RPBE//r2SCAN+rVV10 run on amorphous SiO2 with 4.1 OH per nm², etch step (*O)SiF3 + COF2(g) → *OCOF + SiF4(g) (COF2 breaking the last Si-O back bond; once the site has reacted with 2 HF), at the Si that starts bonded to F at 1.56, F at 1.57, F at 1.57 and O at 1.60 Å, whose 1.60 Å bond breaks, 1.45 nm² cell (remark: not checked against measurements; a better way to the gas may need less; one patch of a glass that a learned potential made; one site of one small amorphous model; the surface is metastable, as it has a lower form) finished: E_des of the gaseous product = -0.12 eV